* NMe3 adsorbed on Mo(110), with half a layer of O in threefold hollows (2×1), coverage 0.89 per nm², intact: r²SCAN+rVV10 shortest bond from adsorbate N to surface Mo 2.64 Å, largest-magnitude change in C-N bond length on adsorption (signed) 0.026 Å